RuCuAl6 (P-6m2, no. 187) (at 2.5 GPa) was studied in PBEsol (remark: doubtful), where its average DOS within approximately ±0.2 eV of the Fermi level equals 0.372 states/eV per atom.
Within PBEsol, W3Mo2 (Fmmm, no. 69) is found to have an average DOS within approximately ±0.2 eV of the Fermi level of 0.505 states/eV per atom.
Within PBEsol, Mn2Co2N (Cmmm, no. 65) (+3% shear strain between [010] and [100]) (remark: doubtful: the cell may not be fully relaxed) is found to have an average DOS within approximately ±0.2 eV of the Fermi level of 0.726 states/eV per atom, a spin polarization near E_F of 38.48 %, a strain energy per atom of 2.663 meV atom⁻¹ and a shear stress τ of 2.902 GPa.
L12 La3In (Pm-3m) was studied in r2SCAN, where its average DOS within approximately ±0.2 eV of the Fermi level equals 1.395 states/eV per atom, its average band velocity magnitude at E_F equals 2.911 10⁵ m/s, its G_VRH equals 18.54 GPa, its VRH Young's modulus equals 48.18 GPa, its second-order elastic constant C11 equals 59.01 GPa and its second-order elastic constant C12 equals 30.50 GPa.
Within r2SCAN, HS (P63mc, no. 186) is found to have an average DOS within approximately ±0.2 eV of the Fermi level of 0.452 states/eV per atom and an average band velocity magnitude at E_F of 6.419 10⁵ m/s.
PtNi2Al3 (Fmm2, no. 42) (+1.2% uniaxial strain along [100]) was studied in optB88-vdW, where its average DOS within approximately ±0.2 eV of the Fermi level equals 0.392 states/eV per atom.
Within GFN1-xTB (tight binding), AlB3N3P (P3m1, no. 156) (at 1 GPa) is found to have an average DOS within approximately ±0.2 eV of the Fermi level of 0.059 states/eV per atom.
Within PBE, MnNiB2P2 (Pm, no. 6) is found to have an average DOS within approximately ±0.2 eV of the Fermi level of 0.320 states/eV per atom, a spin polarization near E_F of -10.03 % and a maximum local spin moment of 1.941 μ_B.
WC-type NbN (P-6m2) (-1.5% biaxial strain in the (0001) plane) was studied in optB88-vdW, where its average DOS within approximately ±0.2 eV of the Fermi level equals 0.105 states/eV per atom.
Within LDA, GaAl (P-3m1, no. 164) (+1.2% biaxial strain in the (0001) plane) is found to have an average DOS within approximately ±0.2 eV of the Fermi level of 0.397 states/eV per atom.
Within PBE, yttrium trihydride (Fm-3m, no. 225) (-2.4% biaxial strain in the (001) plane) is found to have an average DOS within approximately ±0.2 eV of the Fermi level of 0.065 states/eV per atom.
Within LDA, In2NAs (R3m, no. 160) (+1% uniaxial strain along [0001]) is found to have an average DOS within approximately ±0.2 eV of the Fermi level of 0.154 states/eV per atom.
Within PBE, Cu2In2SnSb (P-4m2, no. 115) (+3% biaxial strain in the (001) plane) is found to have an average DOS within approximately ±0.2 eV of the Fermi level of 0.337 states/eV per atom.
Within WC, Ni4CuIn5 (P4/m) is found to have an average DOS within approximately ±0.2 eV of the Fermi level of 0.372 states/eV per atom.
Ru3Cu (Pmm2) (on the lattice of Ru3Pt) was studied in PBEsol, where its average DOS within approximately ±0.2 eV of the Fermi level equals 1.322 states/eV per atom and its average band velocity magnitude at E_F equals 2.654 10⁵ m/s.
Hf2ZrC3 (I4/mmm, no. 139) (on the lattice of Hf2TaC3) was studied in PBE, where its average DOS within approximately ±0.2 eV of the Fermi level equals 0.135 states/eV per atom, its orientationally averaged unscreened plasma frequency equals 3.151 eV, its Drude ħω_p (ab-plane component) equals 3.158 eV, its ω_p ∥ c equals 3.137 eV, its orientation-averaged ρλ product equals 32.39 10⁻¹⁶ Ω m² and its resistivity–mean free path product in the basal plane equals 32.35 10⁻¹⁶ Ω m².
Within LDA, Mn2IrCo (C2/m, no. 12) (at 7.5 GPa) (remark: not the ground state) is found to have an average DOS within approximately ±0.2 eV of the Fermi level of 1.525 states/eV per atom, an average band velocity magnitude at E_F of 2.833 10⁵ m/s and a maximum local spin moment of 0.000 μ_B.
Within PBE, CaF2-type cobalt disilicide (-1.2% biaxial strain in the (001) plane) is found to have an average DOS within approximately ±0.2 eV of the Fermi level of 0.347 states/eV per atom, an average band velocity magnitude at E_F of 7.353 10⁵ m/s, a strain energy per atom of 2.104 meV atom⁻¹ and a mean biaxial stress (tension positive) of -2.215 GPa.
Within r2SCAN, AuCu3-type YSn3 (Pm-3m) (remark: doubtful) is found to have an average DOS within approximately ±0.2 eV of the Fermi level of 0.467 states/eV per atom.
InSe (Pnma) was studied in r2SCAN, where its average DOS within approximately ±0.2 eV of the Fermi level equals 0.222 states/eV per atom.
Within MS2, IrNiSi2 (Pmn21, no. 31) (+2.25% shear strain between [100] and [001]) is found to have an average DOS within approximately ±0.2 eV of the Fermi level of 0.161 states/eV per atom.
La2RuSbO6 (Fm-3m, no. 225) (on the lattice of La2RuMnO6) was studied in PBE, where its average DOS within approximately ±0.2 eV of the Fermi level equals 0.233 states/eV per atom.
Within PBE, Hf2CN (P4/mmm) is found to have an average DOS within approximately ±0.2 eV of the Fermi level of 0.222 states/eV per atom and an average band velocity magnitude at E_F of 8.925 10⁵ m/s.
Sr2SnNbO6 (P4/mmm) was studied in vdW-DF-cx, where its average DOS within approximately ±0.2 eV of the Fermi level equals 0.284 states/eV per atom.
Within PBEsol, CoNiGeSi (P21/m, no. 11) (on the lattice of PtNiGeSi) is found to have an average DOS within approximately ±0.2 eV of the Fermi level of 0.431 states/eV per atom.
Within r2SCAN, TlSr2AsCl2 (P-6m2, no. 187) is found to have an average DOS within approximately ±0.2 eV of the Fermi level of 0.638 states/eV per atom.
Eu2PtAu (Fm-3m) was studied in PBE (remark: doubtful), where its average DOS within approximately ±0.2 eV of the Fermi level equals 1.339 states/eV per atom and its spin polarization near E_F equals 66.37 %.
Within r2SCAN, TiTaAl6 (Cmmm, no. 65) (+3% biaxial strain in the (010) plane, other dimensions held) is found to have an average DOS within approximately ±0.2 eV of the Fermi level of 0.317 states/eV per atom and a mean biaxial stress (tension positive) of 8.737 GPa.
Within PBEsol, tin (Ia-3, no. 206) is found to have an average DOS within approximately ±0.2 eV of the Fermi level of 0.295 states/eV per atom.
Within r2SCAN+D3(BJ), Ta2Nb3As5 (C2/m, no. 12) (at 12 GPa) (remark: doubtful: the cells may differ in a second way, such as a distortion that only some of them made, so their differences needn't come from the stated change) is found to have an average DOS within approximately ±0.2 eV of the Fermi level of 0.361 states/eV per atom.
delta′-LiAl3 (+6.75% shear strain between [001] and [110]) was studied in rev-vdW-DF2, where its average DOS within approximately ±0.2 eV of the Fermi level equals 0.323 states/eV per atom, its strain energy per atom equals 9.231 meV atom⁻¹ and its shear stress τ equals 2.779 GPa.
Within r2SCAN, Ca2In3As3 (P4mm, no. 99) (+1% uniaxial strain along [110]) is found to have an average DOS within approximately ±0.2 eV of the Fermi level of 0.260 states/eV per atom.